First-principles data

According to r²SCAN, a (110) film of MnCo2Al (about 10 Å thick, with Zn for the outermost Al) has a net moment of 1.4 μB per atom.